According to TASK, an O vacancy with added 2 F near the interface of monoclinic HfO2(001) on amorphous SiO2 (0.7 Å into the monoclinic HfO2 from interface 1) (remark: one site in one model; includes a wider rearrangement of the stack; involves a charge at which the stack's own anions bond to each other; the same calculation in HSE06 missed its lab check) has an ε(+2/0) − E_VBM (monoclinic HfO2) of 0.40 eV.